Calculations on Ba2RuZnO6 (space group Fm-3m) with LAK (remark: not the ground state) yield a net magnetic moment μ of 0.20 Bohr magnetons per atom. Calculations on LaPd2Ga (space group P63/mmc) with r2SCAN meta-GGA yield a D(E) averaged from about 0.2 eV below to about 0.2 eV above EF of 0.503 states/eV per atom. Calculations on CrMoO6 (space group P4/mmm) (at 2.5 GPa) with DFT-LDA yield a volume per atom of 12.3 Å3/atom. Calculations on ordered Sn0.25Si0.75SbS (space group P1) (on the lattice of SnSi3As4S4) with rev-vdW-DF2 (remark: doubtful: the gap is so narrow that the bands may be crossed or inverted) yield a calculated direct gap Eg,dir of 0.440 eV.